DFT results

| crystal | space group | case | functional | remark | result |
|---|---|---|---|---|---|
| Sc3PtGa5 | P-62m, #189 | (10-10) face, 22.9 Å film | HSE06 | - | density of states within about 0.2 eV of the Fermi level 0.263 states/eV per atom |
| In5Al2Sb7 | P1 | neutral In vacancy (site 3 of 5), 42-atom cell | HSE06 | doubtful: a hybrid seldom loses a moment, so this one has probably kept a false state from its start | calculated gap between filled and empty levels 0.000 eV; net spin moment of the cell 0.000 μB; largest spin moment on one atom 0.260 μB |